An O atom (bonded to 1 In and 3 Zn at 1.99 to 2.17 Å) in amorphous InZnO_x (In/Zn = 1/2) (undefected host, quenched structure no. 7) was studied in HSE06 on r2SCAN geometries (remark: such values missed their lab check; a learned potential made the glass; the sign means little, as η is near 1), where its quadrupole coupling C_Q of ¹⁷O equals -3.31 MHz.
Al diffusion along the Σ5(310)[001] STGB in fcc Rh was studied in PBEsol (remark: the same calculation in r2SCAN missed its lab check), where its energy of the substitutional Al above the most stable state of Al there equals 0.00 eV, its energy of the pair of substitutional Al and a vacancy on Rh sites above the most stable state of Al there equals 1.44 eV and its energy of the Al interstitial or interstitialcy above the most stable state of Al there equals 0.63 eV.
gaseous triplet Ni(NH2)2(CO)3 was studied in ωB97X-V (remark: a species has a lower, rearranged form; a species is a high-lying triplet, not what would really form), where its dipole moment equals 3.13 D.
Within RPBE//rev-vdW-DF2, the reaction Mo(N(CH3)2)3(NH3)* → Mo(HN(CH3)2)(N(CH3)2)2(NH2)* on Mo/N-terminated β-Mo2N(001) (remark: this method puts whole depositions too far uphill) is found to have a reaction energy (each species adsorbed separately) of -0.85 eV.
the reaction Mo(CH2CHCH2)Cp(CO)2* + O* → Mo(cyclo[CCHCHCHCH])(CH2CHCH2)(CO)2* + OH* on Mo(321) precovered with 10.8 O per nm² (periodic surface cell of 1.67 square nanometres) was studied in RPBE//rev-vdW-DF2 (remark: it binds differently on the clean surface; the clean surface's cell may differ in width), where its energy of the transition state less that on the clean surface, both relative to the gas equals 2.91 eV.
The La(Hf)-H(i) complex in HfSiO4 (space group I4_1/amd) (charge +2, spin 1, about C1 symmetry, nucleus: La with 8 O at 2.33 to 2.47 Å and 1 H at 2.65 Å, part of the defect, 4.78 Å from the atom with the most spin) was studied in r2SCAN on HSE06 geometries (remark: the defect's images may have set the spin's place), where its net spin on the atom (in its Voronoi cell) equals 0.010 electrons.
An ordered monolayer of the thiol C8H18S (R-SH → RS* + ½ H2, R = octyl) on clean θ-TaN(0001) slab terminated in Ta (coverage 3.84 molecules nm⁻², 2 per surface cell) was studied in rev-vdW-DF2 (remark: not checked against measurements), where its work function of the uncoated surface equals 5.29 eV.
an O vacancy with added F near the interface of SiO2 on the polar faces of 4H-SiC (3.1 Å into the amorphous SiO2 from interface 1, the Si face, (0001), of 4H-SiC against SiO2) was studied in HSE06 (remark: one site in one model; not checked against measurements), where its passivation reaction energy (negative if exothermic) exchanging atoms with F2 molecules (Fermi level at mid-gap of 4H-SiC) equals -4.59 eV and its passivation reaction energy (negative if exothermic) from HF, releasing 1/2 H2 (Fermi level at mid-gap of 4H-SiC) equals -1.69 eV.
A Ga atom (bonded to 4 O; to 5 O without the defect; 1.84 Å from the defect) at an O vacancy (charge 0; the missing O was bonded to 3 Ga; nearest metals Ga at 1.6 Å, Ga at 1.8 Å, Ga at 2.1 Å, Ga at 3.1 Å and Ga at 3.3 Å) in amorphous Ga2O3 (a-Ga2O3) was studied in r2SCAN (remark: not checked against measurements; a learned potential made the glass; with the core hole its sign may differ), where its initial-state Ga 1s binding-energy shift (relative to its element's mean in the defect-free film) equals 0.19 eV and its initial-state Ga 1s binding-energy shift (relative to the same atom without the defect) equals 0.30 eV.
The Ge(Zr)-Si(Zr) complex in monoclinic ZrO2 (charge +1, spin 1/2, about C1 symmetry, nucleus: Zr with 7 O at 2.00 to 2.44 Å, 2.12 Å from the atom with the most spin) was studied in r2SCAN on HSE06 geometries (remark: the isotropic part lacks core polarization; in a test radical the isotropic part was over 25% off the all-electron value), where its axial ⁹¹Zr hyperfine coupling b (A∥ = a + 2b) equals 0.72 MHz.
P42/nmc-phase HfO2 whose cation sites are 6.25% Tb and whose O sites are 1.56% vacant, the vacancies compensating the dopant (fully relaxed Hf30Tb2O63 supercell, one special quasi-random structure) was studied in HSE06 (remark: not checked against measurements; the tetragonal cell is distorted, and is tetragonal only on average), where its mean optical permittivity equals 4.39.
rutile TiO2 with 1 Ti replaced by Bi and 1 by Ta in a supercell of 16 formula units (lowest-energy arrangement identified, zero stress, space group P1, ideal rutile cell setting with a ≤ b) was studied in PBEsol (remark: not checked against measurements; the rutile cell can't hold a distortion that may lower it), where its lattice constant a equals 4.646 Å, its lattice constant b equals 4.647 Å, its lattice constant c equals 2.995 Å, its volume per formula unit equals 32.32 Å³ and its largest deviation of a cell angle from 90° equals 0.6 degrees.